non-crystalline In–Ga–Zn oxide with [In]:[Ga]:[Zn] = 1:1:4, metal with a share of the trapped electrons at an O vacancy (charge 0) / HSE06 ΔSCF on r²SCAN geometries (remark: not checked against measurements; a learned potential made the glass; some sites include a lasting rearrangement of the glass) / mean Ga 2p core-level binding-energy shift over 8 Ga sites (relative to the Ga mean in the defect-free film): -0.32 eV / Ga 2p BE shift vs. the defect-free film's Ga mean (lowest of 8 Ga sites): -0.66 eV / Ga 2p chemical shift with respect to the average Ga 2p binding energy in the defect-free film, highest of 8 sites where that atom is gallium: 0.00 eV / site-to-site variation (1σ) in the Ga 2p core-level shift across the 8 sites where the atom in question is Ga: 0.19 eV